DFT results

| Crystal | Symmetry | Theory | Result |
|---|---|---|---|
| Ge₃AsP₂ | C2/m | r2SCAN+rVV10 | K/G 1.29; longitudinal sound velocity 3.95 km s⁻¹; transverse sound velocity 2.44 km s⁻¹; Debye sound velocity vD 2.69 km s⁻¹; ΘD 285 K; minimum lattice thermal conductivity 0.62 W/mK |
| Pa₂LiNa₃Se₆ | C2/m | r2SCAN+rVV10 | 6d orbital population per Pa atom (occupied states) 2.4; 5f orbital population per Pa atom (occupied states) 1.8; DOS-weighted average of E − E_VBM over occupied Pa 5f states -1.03 eV; 4p orbital population per Se atom (occupied states) 4.7; DOS-weighted average of E − E_VBM over occupied Se 4p states -3.02 eV |
| CuPd₄Mn₃ | Fmmm | r2SCAN + SOC | magnetic anisotropy constant K 0.30 MJ/m³; magneto-crystalline anisotropy energy E_MCA 0.073 meV per magnetic atom |
| Np₃AgCs₂S₈ | P1 | r2SCAN+rVV10 | mean net atomic charge of Cs from Bader analysis 0.84 e; mean net atomic charge of Ag from Bader analysis 0.49 e; mean net atomic charge of Np from Bader analysis 2.03 e; mean net atomic charge of S from Bader analysis -1.03 e |
| Zn₂Pt₈Sb | C2/m | r2SCAN | width of the energy range where the principal components of Re ε differ in sign 0.00 eV; average interband ε₂ between 800 and 2500 nm 49 |
| PaLiO₃ | Pnma | r2SCAN | b-axis electron effective mass 8.2 m₀; electron effective mass along the c axis 8.6 m₀; me* along a 14 m₀ |
| Rh₂SrGe | Cmcm | r2SCAN | shortest Rh–Ge distance 2.41 angstrom; shortest Sr–Rh distance 3.18 angstrom |
| Pt₃Co₂ | I4/mmm | r2SCAN | Vzz(Co) -5.81 ×10²¹ V/m²; EFG asymmetry (Co) 0.00; abs(CQ) for Co 59.0 MHz; highest ν_NQR(Co) 12.6 MHz |